Simulation summary

Pt(PF$_3$)$_3$(ads) → Pt(PF$_3$)$_2$(ads) + PF$_3$(ads) on PtSi(011) with Si termination, axes b < a < c
functional: rev-vdW-DF2
remark: this method missed its lab check
E$_a$ from the adsorbed reactant: 0.36 eV